Within PET-MAD-S 1.6 (machine-learned potential), the point defect P$_{C}$ (next to 6 Ta) in Ta$_{2}$Nb$_{3}$C$_{2}$N$_{3}$ in P3m1 (1 out of 8) is found to have a substitution energy E$_{sub}$ of 0.39 eV. The point defect Nb$_{Ta}$ in TaIrCoAl in P4mm (1 out of 8) was studied in r2SCAN meta-GGA, where its substitution energy E$_{sub}$ equals 0.08 eV. Au substituting for Cu (site 3 of 4) in MgY3Cu8 in Cm (1 in 24) was studied in r2SCAN+SOC (remark: doubtful: it includes the strain energy of another functional's geometry), where its substitution energy E$_{sub}$ equals -1.01 eV. Within HSE06+D3(BJ), the point defect P$_{S}$ (site 1 of 7) in Ta$_{2}$Sn$_{2}$S$_{7}$Se in P3m1 (1 out of 28) is found to have a substitution energy E$_{sub}$ of 2.27 eV. The point defect N$_{O}$ (next to 3 Ni) in Ni$_{3}$ZnO$_{7}$ in R-3 (1 out of 28) was studied in DFT-LDA (remark: doubtful: it includes the strain energy of another functional's geometry), where its substitution energy E$_{sub}$ equals 3.09 eV. The point defect Cd$_{Al}$ (site 1 of 2) in barium aluminum tantalate (Ba$_{2}$AlTaO$_{6}$) in R-3m (1 out of 4) was studied in DFT (PBEsol), where its substitution energy E$_{sub}$ equals 6.68 eV. The point defect Sr$_{Rb}$ (site 2 of 2) in ordered Cs$_{0.2}$Rb$_{0.8}$I in R-3m (1 out of 12) was studied in DFT (PBEsol) (remark: doubtful), where its substitution energy E$_{sub}$ equals 1.05 eV. Within r2SCAN+rVV10, the point defect Au$_{Ag}$ in SrPtAgGa$_{2}$ in Cmme (1 out of 6) is found to have a substitution energy E$_{sub}$ of -0.75 eV. The point defect Ca$_{Ba}$ in Ba$_{2}$Au in I4/mmm (1 out of 18) was studied in r2SCAN meta-GGA, where its substitution energy E$_{sub}$ equals 0.13 eV. Ba substituting for K in KBrF4 in I4/mcm (1 in 4) was studied in SevenNet-0+D3(BJ) (machine-learned potential) (remark: doubtful: it relaxed to a cell whose proportions differ from the given one's by over 8%), where its substitution energy E$_{sub}$ equals -4.36 eV. Within PET-OMat-S (machine-learned potential), Cd substituting for Al (site 4 of 4) in Pt2AgCuAl4 in Pmm2 (1 in 16) is found to have a substitution energy E$_{sub}$ of 0.74 eV. Within r2SCAN+D3(BJ)+SOC, the point defect Ga$_{Si}$ (3-fold site) in Hf$_{3}$Cu$_{4}$Si$_{4}$ in C2/m (1 out of 12) (remark: doubtful: it includes the strain energy of another functional's geometry) is found to have a substitution energy E$_{sub}$ of 0.30 eV. Within DFT-LDA, the point defect N$_{S}$ (site 7 of 7) in MgZn$_{6}$S$_{7}$ in R3m (1 out of 21) (remark: doubtful: it includes the strain energy of another functional's geometry) is found to have a substitution energy E$_{sub}$ of 2.21 eV. Within r2SCAN meta-GGA, Si substituting for Al in AgAl4 in C2/m (1 in 24) is found to have a substitution energy E$_{sub}$ of 0.70 eV. Y substituting for Zr (site 2 of 3) in Zr3TiSb2As2 in P3m1 (1 in 12) was studied in DFT (PBEsol), where its substitution energy E$_{sub}$ equals -0.34 eV. Within SevenNet-l3i5 (machine-learned potential), the point defect Co$_{Fe}$ in MnFe$_{2}$ZnN in P4/mmm (1 out of 12) is found to have a substitution energy E$_{sub}$ of -0.19 eV.